DFT results

compound & space group & method & result \\
\hline
Hf2ZrGeO8 & I-42m, No. 121 & DFT (r2SCAN) & vibrational contribution to the free energy at 50 K 72 meV/atom; vibrational contribution to the free energy at 100 K 71 meV/atom; vibrational contribution to the free energy at 200 K 62 meV/atom; vibrational contribution to the free energy at 298 K 47 meV/atom; vibrational contribution to the free energy at 600 K -35 meV/atom; vibrational contribution to the free energy at 1000 K -197 meV/atom \\
AgSnF6 & P-1 & hybrid DFT (HSE06) & electronic part of the relative permittivity (ε_el) 2.44; refractive index n 1.56; optical anisotropy Δn 0.150; normal-incidence reflectance below the band gap 0.048; electronic polarizability volume 9.02 Å³ per formula unit \\